Calculated properties

BeAl2SiP4 [I-4]
functional: HSE06 with spin-orbit coupling where it matters, averaged at 300 K, over all directions
⟨mh*⟩ (HSE06): 0.58 m_0

AgAl3As2S2 [Pmc21], carriers: holes
functional: HSE06 with spin-orbit coupling where it matters, averaged at 300 K, over all directions
⟨mh*⟩ (HSE06): 0.50 m_0

wurtzite BeTe [P63mc]
functional: HSE06 with spin-orbit coupling where it matters, averaged at 300 K, over all directions
⟨mh*⟩ (HSE06): 0.38 m_0

CH3NH3TlGe2Cl6 [P1], carriers: holes
functional: HSE06 with spin-orbit coupling where it matters, averaged at 300 K, over all directions
⟨mh*⟩ (HSE06): 0.87 m_0

Cu2CdSnSe2S2 [C2]
functional: HSE06 with spin-orbit coupling where it matters, averaged at 300 K, over all directions
⟨mh*⟩ (HSE06): 0.87 m_0

InAlP2 [Pmn21]
functional: HSE06 with spin-orbit coupling where it matters, averaged at 300 K, over all directions
⟨mh*⟩ (HSE06): 0.46 m_0

Zn2BeS3 [Cmc21]
functional: HSE06 with spin-orbit coupling where it matters, averaged at 300 K, over all directions
⟨mh*⟩ (HSE06): 0.75 m_0

CdBeSe2 [P41212]
functional: HSE06 with spin-orbit coupling where it matters, averaged at 300 K, over all directions
⟨mh*⟩ (HSE06): 0.96 m_0

GaSiHS [Pnma]
functional: HSE06 with spin-orbit coupling where it matters, averaged at 300 K
⟨mh*⟩ (HSE06): 0.73 m_0

wurtzite AlAs [P63mc]
functional: HSE06 with spin-orbit coupling where it matters, averaged at 300 K, over all directions
⟨mh*⟩ (HSE06): 0.65 m_0

Mg2ZnBeTe4 [Pc], carriers: holes
functional: HSE06 with spin-orbit coupling where it matters, averaged at 300 K, over all directions
⟨mh*⟩ (HSE06): 0.70 m_0

Mg2CdZnTe4 [I-4], carriers: holes
functional: HSE06 with spin-orbit coupling where it matters, averaged at 300 K, over all directions
⟨mh*⟩ (HSE06): 0.69 m_0